DFT results

Compound; Case; Method; Remark; ¹¹⁵In quadrupole coupling C_Q (eQV_zz/h) [MHz]
amorphous In2O3; "In atom (bonded to 6 O; 3.29 Å from the defect) at interstitial H (charge -1; as H on metal; nearest metals In at 1.9 Å, In at 2.1 Å, In at 2.9 Å, In at 3.3 Å and In at 3.4 Å)"; HSE06 on r2SCAN geometries; "such values missed their lab check, which had only other elements; a learned potential made the glass; usually not the lowest form at this charge"; -185